According to r2SCAN+rVV10, 3-atom Pt nucleus on H-terminated Si(111) (1 H per top Si) (lowest form found, including any reaction with the surface) (remark: it reacts with the surface, and a lower structure may well be missing) has a min. d(Pt–Pt), intracluster of 2.90 Å, a nearest-neighbour distance to surface Si of 2.22 Å and an E_adh (vs. isolated cluster at its as-adsorbed geometry, positive if bound) of 11.99 eV. According to r2SCAN+rVV10, the Pt_4 cluster on a 1T-PtSe2 monolayer (lowest flat-lying form) has a min. d(Pt–Pt), intracluster of 2.63 Å, a nearest-neighbour distance to surface Se of 2.42 Å, a net atomic charge summed over the cluster, Bader method of -0.31 e, a total Hirshfeld spin moment of the cluster of 0.0 μ_B and an E_adh (vs. isolated cluster at its as-adsorbed geometry, positive if bound) of 5.67 eV.